{"formula": "Pd5GeAs", "sg": "#123", "xc": "r²SCAN", "volume-normalized absorption cross section of a small nanosphere in water (400–700 nm) [μm²/μm³]": 16, "volume-normalized absorption cross section of a small nanosphere in water (700–1350 nm) [μm²/μm³]": 3.8}
{"formula": "ErV2Ga4", "sg": "I4/mmm", "xc": "r²SCAN", "volume-normalized absorption cross section of a small nanosphere in water (400–700 nm) [μm²/μm³]": 11, "volume-normalized absorption cross section of a small nanosphere in water (700–1350 nm) [μm²/μm³]": 4.0}
{"formula": "BaRh2Sb2", "sg": "P4/nmm", "xc": "r²SCAN", "volume-normalized absorption cross section of a small nanosphere in water (400–700 nm) [μm²/μm³]": 28, "volume-normalized absorption cross section of a small nanosphere in water (700–1350 nm) [μm²/μm³]": 8.1}
{"formula": "CmPt2", "sg": "#227", "xc": "r²SCAN", "volume-normalized absorption cross section of a small nanosphere in water (400–700 nm) [μm²/μm³]": 10, "volume-normalized absorption cross section of a small nanosphere in water (700–1350 nm) [μm²/μm³]": 4.4}
{"formula": "CuPd3Sb", "sg": "#11", "xc": "r²SCAN", "volume-normalized absorption cross section of a small nanosphere in water (400–700 nm) [μm²/μm³]": 21, "volume-normalized absorption cross section of a small nanosphere in water (700–1350 nm) [μm²/μm³]": 5.2}
{"formula": "In2Hf4CN", "sg": "#164", "xc": "r²SCAN", "volume-normalized absorption cross section of a small nanosphere in water (400–700 nm) [μm²/μm³]": 14, "volume-normalized absorption cross section of a small nanosphere in water (700–1350 nm) [μm²/μm³]": 5.1}
{"formula": "GaPdO2", "sg": "#166", "xc": "r²SCAN", "volume-normalized absorption cross section of a small nanosphere in water (400–700 nm) [μm²/μm³]": 29, "volume-normalized absorption cross section of a small nanosphere in water (700–1350 nm) [μm²/μm³]": 13}
{"formula": "CoAl3", "sg": "P63/mmc", "xc": "r²SCAN", "volume-normalized absorption cross section of a small nanosphere in water (400–700 nm) [μm²/μm³]": 8.6, "volume-normalized absorption cross section of a small nanosphere in water (700–1350 nm) [μm²/μm³]": 2.7}